DFT results

Within evGW0 from r2SCAN, triclinic ZrCaGeO$_5$ [P-1] is found to have a smallest direct gap from eigenvalue self-consistent GW0 of 6.82 eV. monoclinic Ge$_2$Te$_3$ [C2/m] was studied in evGW0 from r2SCAN, where its smallest direct gap from eigenvalue self-consistent GW0 equals 2.02 eV. Within evGW0 from r2SCAN, trigonal SrAs$_2$O$_6$ [P-31m] is found to have a smallest direct gap from eigenvalue self-consistent GW0 of 7.28 eV. monoclinic Ca$_5$SrO$_6$ [C2/m] was studied in evGW0 from r2SCAN, where its smallest direct gap from eigenvalue self-consistent GW0 equals 6.97 eV.